gaseous PhPO3H2, name: phenylphosphonic acid by ωB97X-D3(BJ) => r(C–H) 1.093 Å
gaseous C2H6, name: ethane by ωB97X-D3(BJ) => r(C–H) 1.093 Å, internuclear separation R(C–C) 1.527 Å
gaseous CH3OO⁺, triplet, cation of: methylperoxyl radical by ωB97X-D3(BJ) (remark: the ion is at best metastable) => r(C–H) 1.088 Å, r(C–O) 1.632 Å, internuclear separation R(O–O) 1.201 Å
gaseous (SiMeCl2)2⁻, doublet, anion of: 1,1,2,2-tetrachloro-1,2-dimethyldisilane by ωB97X-D3(BJ) => r(C–H) 1.101 Å, r(Si–C) 1.877 Å, r_min(Si–Cl bond) 2.120 Å, maximum bond length d_max(Si–Cl) 2.195 Å, internuclear separation R(Si–Si) 2.349 Å
gaseous benzotriazole⁺, doublet, cation of: benzotriazole by ωB97X-D3(BJ) => r(C–H) 1.093 Å, shortest C–C bond length 1.367 Å, max. bond length d(C-C) 1.440 Å, r_min(C–N bond) 1.317 Å, maximum bond length d_max(C–N) 1.410 Å, r(N–H) 1.014 Å
near-interface C dangling bond (three C–Si back bonds) in model 3 of polar-face 4H-SiC/SiO2 after H addition, 4H-SiC(000-1) C-face/SiO2, interface no. 2, 0.9 Å on the semiconductor side by r2SCAN meta-GGA (remark: one site in one model; this method missed its lab check) => C-H bond length, charge state 0 1.099 Å, harmonic C-H stretching-mode wavenumber (q = 0) 3010 1/cm, anharmonic C–H stretching frequency, charge state 0 2891 1/cm, harmonic C-D stretch wavenumber at charge state 0 2210 1/cm, C-D local vibrational mode (LVM) frequency with anharmonic correction, charge state 0 2145 1/cm
gaseous HtBu-amd⁺, doublet, cation of: N,N'-di-tert-butylacetamidine by ωB97X-D3(BJ) => r(C–H) 1.099 Å, shortest C–C bond length 1.509 Å, max. bond length d(C-C) 1.549 Å, r_min(C–N bond) 1.311 Å, maximum bond length d_max(C–N) 1.499 Å, r(N–H) 1.011 Å
gaseous tBuNH2, name: tert-butylamine by ωB97X-D3(BJ) => r(C–H) 1.103 Å, shortest C–C bond length 1.532 Å, max. bond length d(C-C) 1.538 Å, r(C–N) 1.474 Å, r(N–H) 1.015 Å